Simulation summary

According to HSE06 (partly with r2SCAN force constants) + T-matrix and Boltzmann transport, Cl$_{As}$ in AsGa (q = +2, defect density 1×10²⁰ cm⁻³, RTA at 300 K, without phonon-carrier scattering) (remark: the same calculation in r2SCAN missed its lab check on dopants that give free carriers; the defect's scattering is probably a little low; rough, as a distortion around the defect is nearly unstable) has a ν at 50% cumulative κ$_L$ of 2.0 THz and a phonon mean free path Λ corresponding to a normalized cumulative thermal conductivity of 50% of 49 nm.
At the PBEsol (partly with r2SCAN force constants) + T-matrix and Boltzmann transport level, Ir$_{C}$ in zincblende CSi (q = +1, defect density 1×10²⁰ cm⁻³, RTA at 300 K, without phonon-carrier scattering) (remark: the same calculation in r2SCAN missed its lab check on dopants that give free carriers; the defect's scattering is probably a little low; from a small supercell, whose images affect the defect strongly) shows a ν at 50% cumulative κ$_L$ of 5.8 THz and a phonon mean free path Λ corresponding to a normalized cumulative thermal conductivity of 50% of 140 nm.